triclinic HfZr$_2$Si$_3$N$_8$ in P1; PBE (remark: doubtful: it includes the strain energy of another functional's geometry); alloy formation enthalpy from the R3 parent compounds Zr$_3$Si$_3$N$_8$ and Hf$_3$Si$_3$N$_8$ -0.068 meV/atom